Computed values

According to DD-PBE0 on HSE06 geometries, a Tc-for-Al substitution in wurtzite AlN (P6_3mc) (charge +1, spin 1/2, about Cs symmetry, nucleus: Al with 4 N at 1.87 to 1.92 Å, 2.97 Å from the atom with the most spin, mean of 2 alike) has a ²⁷Al quadrupolar coupling constant of 5.07 MHz and a local spin population from Voronoi analysis of 0.002 electrons.
At the HSE06 level, the H–Si complex (H_i–Si_Al) in theta-Al2O3 (C2/m) (charge +1, spin 1/2, on the Al site with 4 O at a mean 1.77 Å, about C1 symmetry, nucleus: Al with 6 O at 1.86 to 1.99 Å, 4.0 Å from the atom with the most spin) (remark: this charge is never the stable one) shows a ²⁷Al quadrupolar coupling constant of 3.60 MHz, an EFG asymmetry (Vxx − Vyy)/Vzz of 0.27, a local spin population from Voronoi analysis of 0.006 electrons, a spin-up minus spin-down s occupation in the atom's PAW sphere of 0.002 electrons, an integrated p spin density inside the atomic PAW sphere of 0.003 electrons and a d-orbital spin population in the atom's PAW sphere of 0.001 electrons.